- ZnF2(100)/CaO(100) stack: r²SCAN+rVV10 work of interfacial separation 0.363 J m-2, closest atomic contact across the interface 2.47 Å, interface dipole potential 0.786 eV
- Bi(0001)/Al-terminated Ti3AlC2(0001) (312 MAX type) interface: r²SCAN+rVV10 work of separation (WoS) 0.830 J m-2, Wad (capped at 2γ_metal) 0.622 J m-2, Young contact angle θY 0 deg, interfacial separation 2.56 Å
- Al(110)/BaAgP(10-12) stack, lattice match 3: r²SCAN+rVV10 (remark: this method failed a lab check: work of separation) work of interfacial separation 1.22 J m-2
- Ti5Si4(001)/PtSn2(110) stack, lattice match 2: r²SCAN+rVV10 work of interfacial separation 2.33 J m-2, closest atomic contact across the interface 2.33 Å, interfacial contact potential -0.579 eV